First-principles data

compound, symmetry, theory, result
Ca2ThGeMo2O12, I41/a, HSE06 hybrid DFT, total magnetic moment per atom 0.00 μB/atom
Re3CoIr, "Cmcm, #63", HSE06 hybrid DFT, calculated electronic band gap 0.00 eV